Simulation summary

As replacing Be in B3 beryllium telluride (1-in-27 replacement) was studied in TASK, where its net spin moment of the cell equals 1 μB and its largest spin moment on one atom equals 0.242 μB.